hafnium titanium selenide HfTiSe4, 2D sheet, +2% uniaxial strain along a shortest lattice vector
functional: r²SCAN
E_vac − E_CBM: 5.40 eV

InSbSeTe2, 2D sheet
functional: HSE06@PBE
remark: doubtful
E_vac − E_CBM: 4.80 eV

TiSeTe, 2D sheet, on the lattice of HfSeTe
functional: r2SCAN+D3(BJ)-ATM
E_vac − E_CBM: 5.01 eV

MgZnAsCl, sheet
functional: GGA-PBE
remark: doubtful
E_vac − E_CBM: 3.93 eV

indium aluminum gallium selenide In3Al2GaSe6, 2D sheet, +0.75% uniaxial strain along a shortest lattice vector
functional: LDA
remark: doubtful
E_vac − E_CBM: 4.80 eV

lead telluride PbTe, 2D sheet
functional: GGA-PBEsol
E_vac − E_CBM: 3.36 eV

WMoSTe3, 2D sheet
functional: GGA-PBE
remark: doubtful
E_vac − E_CBM: 3.60 eV

NiBr2, sheet, +1% uniaxial strain in its plane, at right angles to a shortest lattice vector
functional: GGA-PBEsol
E_vac − E_CBM: 5.19 eV